AlNb3(AsO4)6 (R3) by DFT-r2SCAN → maximum longitudinal piezoelectric stress coefficient 0.08 C/m2, maximum longitudinal piezoelectric strain coefficient 1.1 pC/N, largest shear piezoelectric modulus d 2.8 pC/N, magnitude of d_h 1.6 pC/N, maximum longitudinal piezoelectric voltage coefficient g_33* 10.5 mV m/N, maximum piezoelectric coupling k² for the thickness mode 0.1 %
Na2SiO3 (Cmc2_1) by DFT-r2SCAN → maximum longitudinal piezoelectric stress coefficient 0.56 C/m2, maximum longitudinal piezoelectric strain coefficient 5.7 pC/N, largest shear piezoelectric modulus d 7.1 pC/N, magnitude of d_h 1.4 pC/N, maximum longitudinal piezoelectric voltage coefficient g_33* 96.0 mV m/N, maximum piezoelectric coupling k² for the thickness mode 4.3 %
Cu6TaVSe8 (P-4m2) by DFT-r2SCAN → maximum longitudinal piezoelectric stress coefficient 0.14 C/m2, maximum longitudinal piezoelectric strain coefficient 3.4 pC/N, largest shear piezoelectric modulus d 6.0 pC/N, magnitude of d_h 0.0 pC/N, maximum longitudinal piezoelectric voltage coefficient g_33* 51.3 mV m/N, maximum piezoelectric coupling k² for the thickness mode 0.4 %
Zn4P6N12Te (I-43m) by DFT-r2SCAN → maximum longitudinal piezoelectric stress coefficient 0.15 C/m2, maximum longitudinal piezoelectric strain coefficient 0.7 pC/N, largest shear piezoelectric modulus d 1.3 pC/N, magnitude of d_h 0.0 pC/N, maximum longitudinal piezoelectric voltage coefficient g_33* 9.9 mV m/N, maximum piezoelectric coupling k² for the thickness mode 0.1 %
MoTeS (R3m) by r2SCAN+rVV10 and r2SCAN → maximum longitudinal piezoelectric stress coefficient 0.63 C/m2, maximum longitudinal piezoelectric strain coefficient 11.4 pC/N, largest shear piezoelectric modulus d 12.0 pC/N, magnitude of d_h 10.5 pC/N, maximum longitudinal piezoelectric voltage coefficient g_33* 149 mV m/N, maximum piezoelectric coupling k² for the thickness mode 8.1 %
MnP4 (Cc) by DFT-r2SCAN → maximum longitudinal piezoelectric stress coefficient 0.13 C/m2, maximum longitudinal piezoelectric strain coefficient 0.5 pC/N, largest shear piezoelectric modulus d 0.9 pC/N, magnitude of d_h 0.4 pC/N, maximum longitudinal piezoelectric voltage coefficient g_33* 2.5 mV m/N, maximum piezoelectric coupling k² for the thickness mode 0.0 %
CaIn2SnO6 (R3) by DFT-r2SCAN → maximum longitudinal piezoelectric stress coefficient 0.29 C/m2, maximum longitudinal piezoelectric strain coefficient 2.6 pC/N, largest shear piezoelectric modulus d 5.0 pC/N, magnitude of d_h 0.2 pC/N, maximum longitudinal piezoelectric voltage coefficient g_33* 26.7 mV m/N, maximum piezoelectric coupling k² for the thickness mode 0.3 %
Ag2MgSiS4 (I-42m) by DFT-r2SCAN → maximum longitudinal piezoelectric stress coefficient 0.34 C/m2, maximum longitudinal piezoelectric strain coefficient 7.4 pC/N, largest shear piezoelectric modulus d 14.0 pC/N, magnitude of d_h 0.0 pC/N, maximum longitudinal piezoelectric voltage coefficient g_33* 103 mV m/N, maximum piezoelectric coupling k² for the thickness mode 1.7 %
Ca4DyO(BO3)3 (Cm) by DFT-r2SCAN → maximum longitudinal piezoelectric stress coefficient 0.86 C/m2, maximum longitudinal piezoelectric strain coefficient 7.2 pC/N, largest shear piezoelectric modulus d 12.9 pC/N, magnitude of d_h 2.6 pC/N, maximum longitudinal piezoelectric voltage coefficient g_33* 69.3 mV m/N, maximum piezoelectric coupling k² for the thickness mode 4.1 %
CdZn2O3 (Cc) by DFT-r2SCAN → maximum longitudinal piezoelectric stress coefficient 1.11 C/m2, maximum longitudinal piezoelectric strain coefficient 11.4 pC/N, largest shear piezoelectric modulus d 20.1 pC/N, magnitude of d_h 0.6 pC/N, maximum longitudinal piezoelectric voltage coefficient g_33* 100 mV m/N, maximum piezoelectric coupling k² for the thickness mode 6.3 %
Ge4SiS6 (Cc) by r2SCAN+rVV10 and r2SCAN → maximum longitudinal piezoelectric stress coefficient 0.55 C/m2, maximum longitudinal piezoelectric strain coefficient 25.6 pC/N, largest shear piezoelectric modulus d 36.3 pC/N, magnitude of d_h 13.3 pC/N, maximum longitudinal piezoelectric voltage coefficient g_33* 185 mV m/N, maximum piezoelectric coupling k² for the thickness mode 7.0 %
NaFeO2 (P41212) by r2SCAN+U and HSE06 → maximum longitudinal piezoelectric stress coefficient 0.00 C/m2, maximum longitudinal piezoelectric strain coefficient 0.0 pC/N, largest shear piezoelectric modulus d 0.5 pC/N, magnitude of d_h 0.0 pC/N, maximum longitudinal piezoelectric voltage coefficient g_33* 0.0 mV m/N, maximum piezoelectric coupling k² for the thickness mode 0.0 %
Sc4C3 (I-43d) by DFT-r2SCAN → maximum longitudinal piezoelectric stress coefficient 1.51 C/m2, maximum longitudinal piezoelectric strain coefficient 11.5 pC/N, largest shear piezoelectric modulus d 19.9 pC/N, magnitude of d_h 0.0 pC/N, maximum longitudinal piezoelectric voltage coefficient g_33* 23.7 mV m/N, maximum piezoelectric coupling k² for the thickness mode 2.3 %
GdTa7O19 (P-6c2) by r2SCAN and HSE06 → maximum longitudinal piezoelectric stress coefficient 0.06 C/m2, maximum longitudinal piezoelectric strain coefficient 1.6 pC/N, largest shear piezoelectric modulus d 3.2 pC/N, magnitude of d_h 0.0 pC/N, maximum longitudinal piezoelectric voltage coefficient g_33* 5.8 mV m/N, maximum piezoelectric coupling k² for the thickness mode 0.0 %
Pr(HCO2)3 (R3m) by DFT-r2SCAN → maximum longitudinal piezoelectric stress coefficient 0.36 C/m2, maximum longitudinal piezoelectric strain coefficient 6.1 pC/N, largest shear piezoelectric modulus d 11.9 pC/N, magnitude of d_h 2.4 pC/N, maximum longitudinal piezoelectric voltage coefficient g_33* 96.5 mV m/N, maximum piezoelectric coupling k² for the thickness mode 2.0 %
AgAlP2S6 (Fdd2) by DFT-r2SCAN → maximum longitudinal piezoelectric stress coefficient 0.21 C/m2, maximum longitudinal piezoelectric strain coefficient 5.7 pC/N, magnitude of d_h 2.4 pC/N, maximum longitudinal piezoelectric voltage coefficient g_33* 63.6 mV m/N, maximum piezoelectric coupling k² for the thickness mode 0.8 %, maximum thickness-shear-mode (TSM) coupling coefficient k² 1.2 %
Co4SnSe8 (F-43m) by DFT-r2SCAN → maximum longitudinal piezoelectric stress coefficient 0.06 C/m2, maximum longitudinal piezoelectric strain coefficient 0.7 pC/N, largest shear piezoelectric modulus d 1.2 pC/N, magnitude of d_h 0.0 pC/N, maximum longitudinal piezoelectric voltage coefficient g_33* 4.2 mV m/N, maximum piezoelectric coupling k² for the thickness mode 0.0 %
Cu2MgSiTeSe3 (Cm) by DFT-r2SCAN → maximum longitudinal piezoelectric stress coefficient 0.19 C/m2, maximum longitudinal piezoelectric strain coefficient 3.5 pC/N, largest shear piezoelectric modulus d 5.1 pC/N, magnitude of d_h 0.6 pC/N, maximum longitudinal piezoelectric voltage coefficient g_33* 39.0 mV m/N, maximum piezoelectric coupling k² for the thickness mode 0.4 %
CdZnTe2 (Cm) by r2SCAN+rVV10 and r2SCAN → maximum longitudinal piezoelectric stress coefficient 0.05 C/m2, maximum longitudinal piezoelectric strain coefficient 0.9 pC/N, largest shear piezoelectric modulus d 1.7 pC/N, magnitude of d_h 0.2 pC/N, maximum longitudinal piezoelectric voltage coefficient g_33* 10.0 mV m/N, maximum piezoelectric coupling k² for the thickness mode 0.0 %
MgNiAl4O8 (R3m) by r2SCAN+U and HSE06 → maximum longitudinal piezoelectric stress coefficient 0.39 C/m2, maximum longitudinal piezoelectric strain coefficient 1.3 pC/N, largest shear piezoelectric modulus d 2.3 pC/N, magnitude of d_h 0.3 pC/N, maximum longitudinal piezoelectric voltage coefficient g_33* 17.2 mV m/N, maximum piezoelectric coupling k² for the thickness mode 0.5 %
K2ReH9 (P-62m) by DFT-r2SCAN → maximum longitudinal piezoelectric stress coefficient 0.15 C/m2, maximum longitudinal piezoelectric strain coefficient 8.4 pC/N, largest shear piezoelectric modulus d 16.7 pC/N, magnitude of d_h 0.0 pC/N, maximum longitudinal piezoelectric voltage coefficient g_33* 135 mV m/N, maximum piezoelectric coupling k² for the thickness mode 1.1 %
SnGe2Se3 (P3m1) by r2SCAN+rVV10 and r2SCAN → maximum longitudinal piezoelectric stress coefficient 3.77 C/m2, maximum longitudinal piezoelectric strain coefficient 134 pC/N, largest shear piezoelectric modulus d 253 pC/N, magnitude of d_h 72.3 pC/N, maximum longitudinal piezoelectric voltage coefficient g_33* 169 mV m/N, maximum piezoelectric coupling k² for the thickness mode 41.4 %
Cu2ZnGeSe2S2 (Fmm2) by DFT-r2SCAN → maximum longitudinal piezoelectric stress coefficient 0.13 C/m2, maximum longitudinal piezoelectric strain coefficient 1.0 pC/N, largest shear piezoelectric modulus d 1.2 pC/N, magnitude of d_h 1.4 pC/N, maximum longitudinal piezoelectric voltage coefficient g_33* 9.9 mV m/N, maximum piezoelectric coupling k² for the thickness mode 0.2 %
MgZnS2 (P3m1) by DFT-r2SCAN → maximum longitudinal piezoelectric stress coefficient 0.36 C/m2, maximum longitudinal piezoelectric strain coefficient 5.7 pC/N, largest shear piezoelectric modulus d 10.5 pC/N, magnitude of d_h 0.2 pC/N, maximum longitudinal piezoelectric voltage coefficient g_33* 82.2 mV m/N, maximum piezoelectric coupling k² for the thickness mode 1.6 %
low-temperature Ag7PS6 argyrodite by DFT-r2SCAN → maximum longitudinal piezoelectric stress coefficient 0.33 C/m2, maximum longitudinal piezoelectric strain coefficient 10.8 pC/N, largest shear piezoelectric modulus d 18.7 pC/N, magnitude of d_h 0.0 pC/N, maximum longitudinal piezoelectric voltage coefficient g_33* 74.3 mV m/N, maximum piezoelectric coupling k² for the thickness mode 1.1 %
Bi3InS6 (R3m) by r2SCAN+rVV10 and r2SCAN → maximum longitudinal piezoelectric stress coefficient 1.72 C/m2, maximum longitudinal piezoelectric strain coefficient 43.2 pC/N, largest shear piezoelectric modulus d 84.2 pC/N, magnitude of d_h 3.6 pC/N, maximum longitudinal piezoelectric voltage coefficient g_33* 71.3 mV m/N, maximum piezoelectric coupling k² for the thickness mode 7.2 %
ZnTiSiO5 (Cc) by DFT-r2SCAN → maximum longitudinal piezoelectric stress coefficient 2.51 C/m2, maximum longitudinal piezoelectric strain coefficient 15.3 pC/N, largest shear piezoelectric modulus d 23.4 pC/N, magnitude of d_h 9.7 pC/N, maximum longitudinal piezoelectric voltage coefficient g_33* 81.6 mV m/N, maximum piezoelectric coupling k² for the thickness mode 15.0 %
Li2MgSi (P-43m) by DFT-r2SCAN → maximum longitudinal piezoelectric stress coefficient 0.19 C/m2, maximum longitudinal piezoelectric strain coefficient 1.5 pC/N, largest shear piezoelectric modulus d 2.6 pC/N, magnitude of d_h 0.0 pC/N, maximum longitudinal piezoelectric voltage coefficient g_33* 6.4 mV m/N, maximum piezoelectric coupling k² for the thickness mode 0.1 %
SrZn2Ti2O7 (Imm2) by DFT-r2SCAN → maximum longitudinal piezoelectric stress coefficient 1.44 C/m2, maximum longitudinal piezoelectric strain coefficient 22.7 pC/N, largest shear piezoelectric modulus d 20.7 pC/N, magnitude of d_h 9.5 pC/N, maximum longitudinal piezoelectric voltage coefficient g_33* 176 mV m/N, maximum piezoelectric coupling k² for the thickness mode 15.9 %
AgBi5Se8 (F-43m) by r2SCAN+rVV10 and r2SCAN → maximum longitudinal piezoelectric stress coefficient 0.01 C/m2, maximum longitudinal piezoelectric strain coefficient 1.0 pC/N, largest shear piezoelectric modulus d 1.7 pC/N, magnitude of d_h 0.0 pC/N, maximum longitudinal piezoelectric voltage coefficient g_33* 4.4 mV m/N, maximum piezoelectric coupling k² for the thickness mode 0.0 %
ZnIn2TeSe3 (P1) by r2SCAN+rVV10 and r2SCAN → maximum longitudinal piezoelectric stress coefficient 0.29 C/m2, maximum longitudinal piezoelectric strain coefficient 5.0 pC/N, largest shear piezoelectric modulus d 8.9 pC/N, magnitude of d_h 0.6 pC/N, maximum longitudinal piezoelectric voltage coefficient g_33* 51.4 mV m/N, maximum piezoelectric coupling k² for the thickness mode 1.1 %
GaAl4Sb5 (Imm2) by r2SCAN+rVV10 and r2SCAN → maximum longitudinal piezoelectric stress coefficient 0.13 C/m2, maximum longitudinal piezoelectric strain coefficient 1.5 pC/N, largest shear piezoelectric modulus d 2.7 pC/N, magnitude of d_h 0.0 pC/N, maximum longitudinal piezoelectric voltage coefficient g_33* 14.1 mV m/N, maximum piezoelectric coupling k² for the thickness mode 0.1 %